DFT results

At the DFT-PBEsol level, Sc2Pd2CuAu (Amm2, no. 38) (on the lattice of Sc2Pd2AgAu) (remark: without LO-TO splitting) shows a maximum zone-center phonon frequency (no LO-TO splitting) of 236 1/cm.

At the DFT (LDA) level, Ni5SbTe2 (I4/mmm, no. 139) (remark: doubtful: it includes the strain energy of another functional's geometry) shows a formation energy from the elements of -0.18 eV per atom.

At the DFT-PBEsol level, Au4Zn (I4/mmm, no. 139) shows a formation energy from the elements of -0.10 eV per atom.

According to rev-vdW-DF2, CoNiSi2 (Pmc21, no. 26) has a formation energy from the elements of -0.54 eV per atom.